Crystal  Symmetry  System  Theory  Remark  Result
intermediate of the gas-phase ligand exchange Ni(CH2CHCH2)Cp + Al(CH3)3 → Ni(CH2CHCH2)(CH3) + Al(CH3)2Cp  -  spin multiplicity 1, containing both the breaking and the forming bonds  r2SCAN-D4//ωB97X-D3(BJ)  not checked against measurements  ΔH(298 K) relative to separated reactants -18.2 kJ/mol
Ga₂O₃ in the amorphous state  -  Ga atom (bonded to 4 O; to 5 O without the defect; 2.30 Å from the defect) at an O vacancy (charge +2; the missing O was bonded to 3 Ga; nearest metals Ga at 2.1 Å, Ga at 2.1 Å, Ga at 2.3 Å, Ga at 2.7 Å and Ga at 3.1 Å)  r2SCAN meta-GGA  not checked against measurements; a learned potential made the glass; without the cell's charged background, about 0.2 eV higher per unit of positive charge; with the core hole its sign may differ  initial-state Ga 1s core-level binding energy shift relative to the Ga average in the defect-free film 0.34 eV; initial-state contribution to the Ga 1s binding energy shift, referenced to the same atom with no defect present 0.41 eV
6-layer stack of H-MoTe2 in AbA BcB CaC AbA BcB CaC stacking  -  stacking notation starts at the bottom, capitals mark anions  HSE06 on r2SCAN+rVV10 geometries  not checked against measurements  average electrostatic potential at the atoms of layer 2 relative to those of layer 1 (layers numbered from the bottom) -43.4 mV; average electrostatic potential at the atoms of layer 3 relative to those of layer 2 (layers numbered from the bottom) -53.2 mV; average electrostatic potential at the atoms of layer 4 relative to those of layer 3 (layers numbered from the bottom) -53.4 mV; average electrostatic potential at the atoms of layer 5 relative to those of layer 4 (layers numbered from the bottom) -53.5 mV; average electrostatic potential at the atoms of layer 6 relative to those of layer 5 (layers numbered from the bottom) -59.2 mV
low-density a-InGaZnO₄ (ρ = 5.24 g/cm³)  -  O atom (neighbours Ga at 1.83 Å (which has 4 O), Zn at 1.88 Å (3 O), Zn at 1.90 Å (3 O); 3.28 Å from the defect) at an O vacancy (charge 0; the missing O was bonded to 1 In and 2 Zn; nearest metals In at 1.7 Å, Zn at 1.7 Å, Zn at 2.9 Å, Ga at 3.1 Å and Ga at 3.3 Å)  HSE06 on r2SCAN geometries  such values missed their lab check; a learned potential made the glass  ¹⁷O quadrupole coupling C_Q (eQV_zz/h) 5.68 MHz; quadrupolar asymmetry parameter ηQ 0.18
gaseous pentaethoxotantalum (Ta(OEt)5)  -  C atom (bonded to 3 H and C; one of 5 alike), gas phase, single molecule  r2SCAN+rVV10  -  carbon–hydrogen bond length 1.09 Å; C-C bond distance 1.51 Å
amorphous mixed oxide of indium, gallium and zinc in the atomic proportions 1:2:1  -  In atom (bonded to 5 O; 3.58 Å from the defect) at an O vacancy holding one H (charge -1; as H on metal; the missing O was bonded to 1 In and 2 Ga; nearest metals Ga at 1.9 Å, In at 2.5 Å, Ga at 2.7 Å, In at 3.0 Å and In at 3.6 Å)  LAK on r2SCAN geometries  such values missed their lab check, which had only other elements; a learned potential made the glass; metals trap two of the electrons, and in HSE06 such forms are almost never as stable as charge +1; includes a lasting rearrangement of the glass  C_Q(¹¹⁵In) -269 MHz
diamond cubic Si  Fd-3m  Pt on Si's site next to interstitial C, charge +1, spin 1/2, about Cs symmetry, nucleus: Si with 4 Si at 2.34 to 2.36 Å, 3.19 Å from the atom with the most spin, mean of 2 alike  r2SCAN on HSE06 geometries  the isotropic part lacks core polarization  isotropic hyperfine constant a(²⁹Si) -38.3 MHz; axial spin-dipolar term b of the ²⁹Si A-tensor (A∥ = a_iso + 2b) -4.35 MHz
gas-phase reaction WMe6 + NH3 → WMe5(NH2) + CH4  -  -  PBE0-D3(BJ)  -  modulus of the imaginary harmonic frequency of the transition structure 1343 cm-1; TS N-H bond distance (cleaving bond) 1.363 Å; TS W-C bond distance (cleaving bond) 2.519 Å; transition-state C-H bond length (bond being formed) 1.339 Å; transition-state W-N bond length (bond being formed) 2.168 Å
the reaction CH3C(CH2)C(CH2)(CH3)O* + O* → CH3C(CH)C(CH2)(CH3)O* + OH* on Ru(0001)  -  -  r2SCAN+rVV10//rev-vdW-DF2  the same calculation in rev-vdW-DF2 missed its lab check  ΔE‡ from the separately adsorbed reactants 1.67 eV
bare W(110)  -  reaction [S]* + MoO2Cl2 → Cl* + [S]MoO2Cl* at a full inhibitor layer of butanethiol (bound by BuSH → C4H9* + S* + ½ H2; 2.7 per nm²), 1.48 nm² cell, gas at 10 Pa  transition-state theory on optB88-vdW//r2SCAN+rVV10  not checked against measurements; from a constrained structure, not a true saddle; the adsorbed precursor is ionized, so this holds only at about one per cell; the product can fall back, so it assumes a further step that takes 1 s; the top may be a constrained point on the way into the layer; with estimated vibrations  log10 of the net rate per site in s⁻¹ at 250 °C, for this reaction in the absence of competing ones -7.0; log10 of the net rate per site in s⁻¹ at 400 °C, for this reaction in the absence of competing ones -8.6; log10 of the net rate per site in s⁻¹ at 550 °C, for this reaction in the absence of competing ones -9.6
the gas-phase reaction SbMe2Et → SbMe2 + Et  -  -  a collision-limit estimate on ωB97M(2)//PBE0-D3(BJ)  not checked against measurements  upper bound on log10(k∞/s⁻¹) at 200 °C -7.3; upper bound on log10(k∞/s⁻¹) at 300 °C -2.7; upper bound on log10(k∞/s⁻¹) at 400 °C 0.6
Zr₃Al  No. 221  native zirconium interstitial  GGA-PBEsol  the same calculation in r2SCAN missed its lab check on diffusion in compounds; its lowest form is Zr on Al's site plus Al interstitial  E_mig 0.50 eV; activation energy for diffusion (formation + migration), stoichiometric crystal at 300 °C 4.89 eV; Em relative to the lowest metastable minimum on the path 0.43 eV
NbCoSi  No. 62  r²SCAN meta-GGA geometry, axes labelled c, a, b from longest to shortest  LAK + Boltzmann transport with a constant mean free path  the same calculation in r2SCAN missed its lab check; the mean Hall coefficient's sign depends on the scattering that is assumed  ordinary Hall coefficient R0 at 295 K in a weak field parallel to a (negative for electron-like carriers) -7.53 ×10⁻¹⁰ m³/C; ordinary low-field Hall coefficient RH for B ∥ b at 295 K (negative for electrons) 8.79 ×10⁻¹⁰ m³/C; ordinary part of the weak-field Hall coefficient at 295 K for H//c (RH < 0 if electron-like) 10.9 ×10⁻¹⁰ m³/C; directional mean of the ordinary Hall coefficient for ωcτ ≪ 1 at 295 K (RH < 0 for electrons) 4.05 ×10⁻¹⁰ m³/C
H₂(ads) → 2 H(ads) on Cp-covered Mo(110) (2.3 Cp nm⁻²)  -  1.75 nm² of surface per periodic cell  harmonic transition-state theory on r2SCAN+rVV10//rev-vdW-DF2  the same calculation in rev-vdW-DF2 missed its lab check on clean surfaces' barriers  log10 of the reverse reaction rate per site in s⁻¹ at unit coverages and 300 °C 3.3; log₁₀ of the reaction probability per gas-surface collision at 300 °C, without blocking by the layer 0.0
reaction Rh(CH2CHCHCH2)(Cp)* + O* → Rh(CH2CHCHCH2)* + cyclo[CH(O)CHCHCHCH]* on Rh(111)  -  -  harmonic transition-state theory on r2SCAN+rVV10//rev-vdW-DF2  the same calculation in rev-vdW-DF2 missed its lab check on barriers; a lower path, on which other bonds change too, may exist; only an estimate, as no saddle converged; the slab's lower magnetic state isn't used  log10 of the forward rate constant in site⁻¹ s⁻¹ at 200 °C and unit coverages -4.6; log10 of the forward rate constant in site⁻¹ s⁻¹ at 300 °C and unit coverages -1.6; log10 of the forward rate constant in site⁻¹ s⁻¹ at 400 °C and unit coverages 0.5; log10 of the reverse reaction rate per site in s⁻¹ at unit coverages and 300 °C 2.7
wurtzite Al0.75Sc0.25N with Mg on 12.5% of the cation sites and compensating vacancies on 4.17% of the N sites  -  stress-free, one quasi-random Al30Sc12Mg6N46 cell  r2SCAN meta-GGA  the same calculation in r2SCAN+rVV10 missed its lab check  electronic dielectric constant in the basal plane 4.89; εzz^∞ (z ∥ c) 5.15
bare GaN(10-10)  -  surface N atom (bonded to 3 Ga, and to Si of the adsorbate; 0.2 Å above the adsorbate-free surface's top heavy atom) beside reacted SiMe3Cl (split into C2H6ClSi (on Ga and N) and CH3 (on Ga)), coverage 1.01 per nm²  r2SCAN ΔSCF on r2SCAN+rVV10 geometries  its lab check passed, but had no case like this; other products may be lower  N 1s core-electron binding energy (CEBE) from the adsorbate-free substrate's vacuum level on a scale anchored to one measured line 402.46 eV; N 1s binding energy shift relative to the substrate peak 0.68 eV; initial-state contribution to the substrate-referenced nitrogen 1s binding-energy shift 0.38 eV; final-state term of ΔEB(N 1s) relative to the substrate peak 0.30 eV
N_O in amorphous In-Ga-Zn-O (In:Ga:Zn = 4:2:3)  -  threefold O site in the pristine host, with Zn at 1.90 Å and In at 2.05 and 2.19 Å  HSE06 hybrid DFT  a learned potential made the glass; not checked against measurements, and a related check on crystals missed; a single hole may be bound too weakly; one site in one model; may include the glass's own relaxation  trap depth Ec − Et (1+/0) 0.42 eV; trap depth Ec − Et (0/1-) 0.66 eV; trap level Et − Ev (1+/0) 1.82 eV; trap level Et − Ev (0/1-) 1.59 eV
low quartz (SiO₂)  -  boron at the silicon position, charge 0, spin 1/2, about C1 symmetry, nucleus: Si with 4 O at 1.61 to 1.62 Å, 3.54 Å from the atom with the most spin  DD-PBE0 on HSE06 geometries  -  Voronoi spin population of the atom 0.000 electrons
TiSi  No. 62  boron trapped by the silicon vacancy, B coordinated by 2 Si and 7 Ti  r2SCAN meta-GGA  -  Bader charge on B -1.55 e; B Bader volume 14.7 Å^3
gas-phase dissociative ionization e⁻ + Ti(NMe2)4 → Ti(NMe2)3⁺ + NMe2 + 2 e⁻  -  -  ωB97M-V//ωB97X-D3(BJ)  not checked against measurements  minimum energy thermochemically required for the reaction at 0 K 9.01 eV
P21/c Hf₀.₅Zr₀.₅O₂  -  polar-phase (001) in-plane lattice, ε∥ = -2%, this phase in its lowest-energy epitaxial orientation, single quasirandom Hf₁₆Zr₁₆O₆₄ supercell  r2SCAN meta-GGA  not checked against measurements  min(apc, bpc, cpc) 4.950 Å; middle pseudocubic lattice parameter 5.161 Å; long-axis lattice parameter of the pseudocubic cell 5.383 Å
amorphous Ru₅₀Zr₅₀ with an Ru vacancy  -  sample mean, one value per site  PBEsol on r2SCAN geometries  not checked against measurements; a learned potential made the glass; sites were chosen for an easy hop of the host's atom  vacancy-mediated migration barrier of an adjacent Ru atom into the empty site 1.02 eV
cubic diamond (C)  -  substitutional osmium atom, spin state with total moment 0 μB for defect charge 0 and 1 μB for defect charge -1  HSE06 hybrid DFT  such energies were too low in their lab check  Franck-Condon photoionization energy for electron release from charge -1 0.56 eV; photon energy of vertical emission on hole capture at charge -1, if radiative 4.74 eV
Rh self-diffusion along the coincidence interface of Rh(111) with Ta-terminated WC-type TaN(0001)  -  16:13 coincidence cell, rotation angle 13.9°, TaN strained by 1.5% and 1.5%  r2SCAN meta-GGA  this method missed its lab check; an idealized interface  Rh monovacancy formation energy 1.31 eV; Rh self-interstitial formation energy 4.89 eV
cubic BAs  F-43m  Ge on As's site  HSE06 hybrid DFT  may be too deep; not checked against measurements  trap level Et − Ev (0/1-) 0.24 eV; trap depth Ec − Et (0/1-) 1.59 eV
OH-terminated wz-CoO(0001), 5.7 bridge-bonded OH per nm², a model for cobalt's native oxide  -  reaction HfCl4 → HfCl3* + Cl* at a full inhibitor layer of acetic acid (bound by AcOH + OH* → C2H3O2* + H2O; 5.7 per nm²), supercell area 1.40 nm², p_gas = 10 Pa  transition-state theory on optB88-vdW//r2SCAN+rVV10  not checked against measurements; an unconfirmed saddle; in the adsorbed product the ligand only bridges to the surface; the product can fall back, so it assumes a further step that takes 1 s; this method nearly closes the oxide's gap; with estimated vibrations  log10 of the net rate per site in s⁻¹ at 150 °C, for this reaction in the absence of competing ones -19.8; log10 of the net rate per site in s⁻¹ at 250 °C, for this reaction in the absence of competing ones -18.5; log10 of the net rate per site in s⁻¹ at 350 °C, for this reaction in the absence of competing ones -17.6
surface reaction CH₂C(CH)O_ads → CH₂CO_ads + CH_ads over Ni(111)  -  -  RPBE//rev-vdW-DF2  -  energy barrier for the surface reaction from the adsorbed initial state 0.49 eV
alpha-Al2O3  R-3c  N on O's site next to a vacancy of Al, charge +4, C1 symmetry, local vibrational mode: the 3rd highest of 3, mainly a stretch of O-N  RPBE at r2SCAN's lattice  its lab check passed, but had no case like this  harm. freq. 886 cm-1
gas-phase abstraction Ru(cymene)(chd) + H → Ru(cyclo[C(CH(CH3)2)CHCHC(CH2)CHCH])(chd) + H2  -  chd: 1,3-cyclohexadiene, cymene: p-cymene  ωB97X-D3(BJ)  -  change in entropy from reactants to products at 298 K and 1 bar 18.1 J/(mol K); ΔZPE of reaction -9.5 kJ/mol
H ingress at the Si-terminated (112) face of WSi₂ (tetragonal)  -  most weakly bound atom of a 9.7 atoms/nm² H adlayer (8 per cell), the rest remaining adsorbed, from its most stable subsurface site within 2.15 Å of the surface to its most stable site at a depth of 2.15–4.3 Å  rev-vdW-DF2  not checked against measurements  overall activation barrier Ea (not ZPE-corrected) 0.31 eV; zero-point energy correction to the barrier -0.03 eV; rate prefactor ν at 300 °C 9e+12 s⁻¹
bare Si0.5Ge0.5(100), with buckled dimers (p(2×2))  -  one impact of a neutral 25 eV Ar atom, incident along the normal, on a line that passes 0.68 Å from Ge 4.4 Å below the top and 1.25 Å from Si 5.8 Å below the top, slab at 0 K, at the moment of the greatest force on the projectile  r2SCAN meta-GGA  not checked against measurements; one trajectory, not a mean  PE vs. resting slab + distant projectile 17.54 eV